Simulation summary

Calculations on Cu₂GaInS₂Se₂ in Fmm2, No. 42 with SevenNet-l3i5 (machine-learned potential) yield a lowest Γ-point phonon frequency excluding acoustic modes (imaginary reported as negative) of 58.68 1/cm.